First-principles data

K3(SeO4)F (space group No. 140) by r2SCAN => mean Bader charge (K) 0.88 e, mean Bader charge (Se) 2.93 e, mean Bader charge (O) -1.17 e, mean Bader charge (F) -0.88 e